DFT results

Within r²SCAN, SnPb2SiO8 (space group Immm) is found to have a hole eff. mass (directional harmonic avg.) of 1.624 m0.
Within r2SCAN+D3(BJ)-ATM, Li3Ti3Ir3SnSi2 (space group Imm2) (remark: doubtful) is found to have a hole eff. mass (directional harmonic avg.) of 0.821 m0.